Simulation summary

HfNbN2 (C2/m), (010) surface, 6.1 Å film / PET-MAD-S 1.6 (machine-learned potential) / surface energy 2.78 J/m²
ReAl6 (Cmcm), Ga-for-Al substitution (site 2 of 3), 1 in 24 / PET-MAD-S 1.6 (machine-learned potential) / substitution energy 0.15 eV
HfPdSi (Pnma), Ga substituting for Si, 1 in 8 / PBEsol / lattice constant a 6.530 Å / lattice constant b 3.848 Å / lattice constant c 7.558 Å / mean distance from the doped site to its 9 nearest neighbours 2.667 Å / change in volume per atom 0.591 %
W4Mo3(110) (I4/mmm), 11.1 Å film / r2SCAN (remark: doubtful) / density of states within about 0.2 eV of the Fermi level 0.734 states/eV per atom
B2 NiMn(110) (Pm-3m), 6.1 Å film / MEAM (force field) / surface energy 1.52 J/m²
SnSi3CGe3 (R3m) / PBEsol / density of states within about 0.4 eV of the Fermi level 0.052 states/eV per atom
Li2ScInO4 (I-4m2), Mn-for-Li substitution (site 1 of 2), 1 in 8 / PBEsol / lattice constant a 4.297 Å / lattice constant c 9.281 Å / mean distance from the doped site to its 4 nearest neighbours 2.156 Å / change in volume per atom 2.323 %
PtSSe (P3m1), isolated sheet, 1 layer / rev-vdW-DF2 / formation energy -0.32 eV per atom